Ta(110) + 0.8 F nm⁻² (terrace), etch step *TaF4 + *F → TaF5(g) (the Ta is an adatom, and takes F from the terrace), surface unit cell of 1.23 nm² | r2SCAN+rVV10 (remark: other bonds change too) | interatomic Ta-F distance in the activated complex (bond made by the reaction) 2.25 angstrom | Ta–F separation at the saddle point (shortest of 3 bonds broken in the reaction) 2.28 angstrom | length of the longest of 3 scissile Ta-F bonds in the transition-state geometry 4.02 angstrom | lower bound on ν‡, the imaginary frequency at the saddle point 30 cm^-1